We ran LAK on r²SCAN geometries on an O atom (neighbours Ga at 1.84 Å (which has 2 O), Ga at 1.94 Å (5 O), In at 2.18 Å (6 O); 2.68 Å from the defect) at an O vacancy holding one H (charge 0; as H on metal; the missing O was bonded to 1 In, 1 Ga and 1 Zn; nearest metals Ga at 1.3 Å, Zn at 2.2 Å, In at 2.3 Å, In at 3.1 Å and Ga at 3.5 Å) in amorphous InGaZnO4 generated with a cooling rate of 270 K/ps (remark: not checked against measurements; a learned potential made the glass; it may ionize in a larger cell; this form is never the stable one in HSE06) and found that its A_iso(¹⁷O) is -49.0 MHz, its principal ¹⁷O hyperfine coupling constant of smallest magnitude is -36.0 MHz, its ¹⁷O hyperfine principal value (intermediate in magnitude) is -36.6 MHz and its largest-magnitude principal value of the ¹⁷O hyperfine tensor is -74.5 MHz.